[r2SCAN] Mo [Im-3m], cleavage through a sheet of interstitial He in the (100) plane, 2.52 He per nm² or 1 per 4 primitive cells of the plane, neutral cell, cut between atomic planes 1.58 Å apart, with He on the relaxed surface after cleaving (remark: r2SCAN probably overstates the clean faces' magnetism; the height means little; the guest has left the surface): signed perpendicular distance Δz of He above the outermost atom of the host = 5.77 angstrom